In3GaSe3S, zinc atom occupying a gallium lattice site in a sheet, 1 in 4
functional: HISS
remark: doubtful
ionization energy: 6.55 eV

monoclinic NaGeSbO5 (space group #15), gallium atom occupying a germanium lattice site, 1 in 6
functional: PET-OMat-S (machine-learned potential)
substitutional energy: 1.19 eV

tetragonal ditungsten boride (space group #140), zinc atom occupying a tungsten lattice site, 1 in 16
functional: PBEsol
mean density of states in a window of roughly ±0.4 eV centred on EF: 0.487 states/eV per atom

orthorhombic Mg2ZnSSe2(100) slab (space group #36), 6.2 Å film
functional: r2SCAN
calculated direct band gap: 3.136 eV

monoclinic Y2Sc2In3N7 (space group #12), neutral vacancy on the scandium sublattice, 42-atom cell, from the pure elements
functional: r2SCAN
formation energy: 10.09 eV

monoclinic Y3Al3In2N8 (space group #10)
functional: mBEEF
directionally averaged hole effective mass (harmonic mean): 0.693 m_e

orthorhombic Ge5Si2C (space group #35), arsenic atom occupying a carbon lattice site, 1 in 4
functional: HSE06
remark: doubtful: it includes the strain energy of another functional's geometry
substitutional energy: -2.01 eV

tetragonal NiCu3(100) slab (space group #139), 3.6 Å film
functional: HISS
mean density of states in a window of roughly ±0.2 eV centred on EF: 0.367 states/eV per atom

BaAuZn2Si (space group I4mm), (100) surface, 8.8 Å film
functional: r2SCAN+SOC
mean density of states in a window of roughly ±0.2 eV centred on EF: 0.433 states/eV per atom

Th7Te12 (space group P-6), neutral Te vacancy (site 1 of 4), 38-atom cell, Te-rich
functional: HSE06
remark: doubtful: it includes the strain energy of another functional's geometry
formation energy: 2.92 eV

rhombohedral Li4SrBi2 (space group #166), neutral vacancy on the bismuth sublattice, 49-atom cell
functional: r2SCAN+rVV10
remark: doubtful
calculated largest energy gap near the Fermi level: 0.836 eV

hexagonal Y3Rh2Au3 (space group #189)
functional: HSE06
remark: doubtful: it includes the strain energy of another functional's geometry
formation energy from the elements: -0.93 eV/atom

tetragonal BeCu2Cl4 (space group #121), neutral vacancy on the chlorine sublattice, 35-atom cell
functional: CAM-B3LYP
remark: doubtful
calculated largest energy gap near the Fermi level: 4.022 eV

rhombohedral Na2CaGeBr6 (space group #146), selenium atom occupying a bromine lattice site (site 1 of 2), 1 in 18
functional: HSE06
calculated largest energy gap near the Fermi level: 2.847 eV
calculated electronic gap between occupied and empty levels: 1.065 eV
total spin moment ms of the cell: 1 μ_B
largest atomic spin magnetic moment: 0.234 μ_B

triclinic Cd3HgZnS5 (space group #1), neutral vacancy on the cadmium sublattice (site 3 of 3), 30-atom cell, from the pure elements
functional: optB88-vdW
remark: doubtful: it includes the strain energy of another functional's geometry
formation energy: 3.63 eV

Hf3Zr2Se10 (space group C2/m), sheet, 2 layers
functional: rev-vdW-DF2
conduction band minimum below the vacuum level: 5.32 eV

L10 FeNi (space group P4/mmm), (110) surface, 10.5 Å film
functional: r2SCAN
remark: doubtful: it includes the strain energy of another functional's geometry
surface formation energy: 2.54 J m-2

Fe5WSi4, thin (110)-oriented layer, about 8 Å thick (on the ordered crystal's own axes), with Os for the outermost Fe
functional: PBEsol
mean density of states in a window of roughly ±0.2 eV centred on EF: 0.636 states/eV per atom

rhombohedral Ti7Al6 (space group #166), neutral vacancy on the titanium sublattice (14-fold site), 52-atom cell, Ti-rich
functional: BLYP
remark: doubtful: it includes the strain energy of another functional's geometry
formation energy: 1.54 eV

tetragonal V7Pt (space group #139), tungsten atom occupying a vanadium lattice site (next to 4 Pt and 10 V), 1 in 28
functional: HSE06
mean density of states in a window of roughly ±0.4 eV centred on EF: 0.559 states/eV per atom

Ca3SeC3 (space group P-6m2), (11-20) surface, 10.1 Å film
functional: WC
remark: doubtful: it includes the strain energy of another functional's geometry
surface formation energy: 0.89 J m-2

orthorhombic ScTa2Ru(010) slab (space group #71), 6.7 Å film
functional: HSE06
remark: doubtful: it includes the strain energy of another functional's geometry
surface formation energy: 2.37 J m-2

monoclinic In3AlAs4 (space group #8), neutral vacancy on the indium sublattice (site 2 of 6), 48-atom cell
functional: HSE06
calculated electronic gap between occupied and empty levels: 0.000 eV
largest atomic spin magnetic moment: 0.120 μ_B

tetragonal Zr2Zn3 (space group #127)
functional: LDA
mean density of states in a window of roughly ±0.2 eV centred on EF: 0.399 states/eV per atom

trigonal Y3AuZn2(11-20) slab (space group #164), 7.5 Å film
functional: r2SCAN+SOC
remark: doubtful: it includes the strain energy of another functional's geometry
surface formation energy: 1.15 J m-2

rhombohedral SrNiCu2(11-20) slab (space group #160), 8.2 Å film
functional: HSE06
calculated Eg: 0.00 eV

monoclinic Sc6AsP2Sb2Bi (space group #12)
functional: r2SCAN
volume: 22.5 Å³/atom

tetragonal La2AgGa2(100) slab (space group #127), 10.6 Å film
functional: r2SCAN
mean nearest-neighbour distance: 2.918 Å
vertical distance between the film's topmost and bottommost nuclei: 9.540 Å
closest atom–atom distance: 2.704 Å

cubic Fe13Sn3 (space group #221)
functional: r2SCAN
formation energy from the elements: 0.06 eV/atom

tetragonal Ca3MgO4 (space group #123), neutral vacancy on the calcium sublattice (site 2 of 2), 32-atom cell, from the pure elements
functional: HSE06
remark: doubtful: it includes the strain energy of another functional's geometry
formation energy: 9.54 eV

triclinic Ca3Ni3Ga8 (space group #2), silicon atom occupying a gallium lattice site (7-fold site), 1 in 16
functional: r2SCAN+rVV10
mean density of states in a window of roughly ±0.4 eV centred on EF: 0.333 states/eV per atom

tetragonal CSi3 (space group #115)
functional: PET-MAD-S 1.6 (machine-learned potential)
volume: 14.5 Å³/atom